1. Sn3Zn2SeSTe3 (space group Cm), on the lattice of Pb3Zn2SeSTe3: DFT-r2SCAN calculated bandgap 0.8 eV